r2SCAN+rVV10//rev-vdW-DF2 run on Mo(HCl)(NH)Cl adsorbate on the mixed molybdenum/nitrogen termination of beta-Mo2N(001) (remark: the same calculation in rev-vdW-DF2 missed its lab check; some starts fell apart, so it may be short-lived) finished: formation energy ΔE_f with respect to solid molybdenum and gaseous HCl, NH3 and H2 = -2.29 eV
r2SCAN+rVV10 on rescaled PBEsol geometries run on Ru (P63/mmc), step along [0001] on the (10-10) surface, unreconstructed, terrace ending in a close pair of planes, one layer high, from the vicinal (6-1-50) surface with terraces 14.8 Å wide, second lowest-energy edge termination in PBEsol, whose least coordinated atom is Ru with 5 neighbours (remark: this method missed its lab check; run without spin, though a magnetic state lies lower) finished: step energy per repeat unit along the edge = 1105 meV, ledge energy per unit length = 259.8 meV/Å